1. hexagonal SiC (4H, P6₃mc) with 3.0×10²¹ Ga atoms/cm³ occupying 6.25% of the C positions, periodic array of neutral dopants, site beside 4 Si (hexagonal), at the undoped r2SCAN lattice, site symmetry 3m, no spin-orbit coupling: r2SCAN (remark: not checked against measurements; another form is close in energy, and other methods may prefer it; the valence band edge is ill-defined) calculated mean energy of the lowest majority-spin impurity band in the gap (above the valence band edge) 0.87 eV, calculated bottom of the lowest majority-spin impurity band in the gap (above the valence band edge) 0.45 eV, calculated top of the lowest majority-spin impurity band in the gap (above the valence band edge) 2.31 eV, occupation of the lowest in-gap majority-spin impurity band 97 %, share on Ga of the lowest majority-spin impurity band in the gap 33 %, share on Ga's neighbors of the lowest majority-spin impurity band in the gap 27 %